Calculated properties

Compound & Symmetry & Case & Functional & Remark & Isotropic ⁶⁹Ga hyperfine coupling a [MHz] & Axial ⁶⁹Ga hyperfine coupling b (A∥ = a + 2b) [MHz] \\
\hline
wurtzite GaN & P63mc & substitutional Ag impurity at the Ga site, charge +1, spin 3/2, about C3v symmetry, nucleus: Ga with 4 N at 1.94 to 1.95 Å, 5.52 Å from the atom with the most spin, mean of 3 alike & PBEsol on HSE06 geometries & the isotropic part lacks core polarization & -4.02 & 0.18 \\